monoclinic ordered Zr0.5Ti0.5V5 (C2/m, #12)
functional: r2SCAN meta-GGA
electronic density of states near the Fermi level (within about 0.4 eV): 1.573 states/eV per atom